Calculated properties

BeAg2SiS4 in #82, lattice fixed to that of BeAg2GeS4
functional: r²SCAN
average nearest-neighbor distance: 2.258 Å
average of the 4 shortest interatomic distances from the Si site: 2.152 Å

iron germanide (Fe3Ge) in #225, +3% (110) biaxial strain, out-of-plane dimension fixed
functional: r²SCAN
average nearest-neighbor distance: 2.516 Å
shortest Fe–neighbor distance in the first coordination shell: 2.515 Å
first-shell Fe bond distance (max.): 2.566 Å

K5H4Cl in #71, lattice fixed to that of Rb5H4Cl
functional: r²SCAN
average nearest-neighbor distance: 3.016 Å
average of the 6 shortest interatomic distances from the K site: 3.092 Å

indium arsenate (InAsO4) in #88, lattice fixed to that of BiAsO4
functional: PBEsol
average nearest-neighbor distance: 1.854 Å
average of the 8 shortest interatomic distances from the In site: 2.425 Å